## intermetallic CaNi₂LiZn₂ (space group No. 164)
GGA-PBEsol results
formation energy: -0.12 eV/atom